First-principles data

We ran r2SCAN+rVV10 on a Mo atom (in a molecule with no bond to the surface; bonded to 12 C) of intact adsorbed Mo(C6H6)2 on (101) surface of α-cristobalite SiO₂ with a single-silanol density of 4.9 nm⁻² (surface concentration Γ = 0.61 nm⁻²) and found that its shortest bond length Mo-C is 2.27 Å, its longest bond length Mo-C is 2.32 Å and its height above the adsorbate-free surface's top heavy atom is 2.6 Å.

When a Mo atom (in C6MoO6; bonded to 6 C, and to 2 Ta of the surface) of reacted Mo(CO)6 (split into C5MoO5 (on Ta) and CO (on Ta)) on bare θ-TaN(0001), ending in Ta (surface concentration Γ = 1.12 nm⁻²) is calculated with r2SCAN+rVV10 (remark: the surface is metastable, as it has a lower form; other products may be lower), the shortest bond length Mo-C is 2.00 Å, the longest bond length Mo-C is 2.64 Å, the shortest bond length Mo-Ta (to the surface) is 2.77 Å, the longest bond length Mo-Ta (to the surface) is 2.86 Å and the height above the adsorbate-free surface's top heavy atom is 2.3 Å.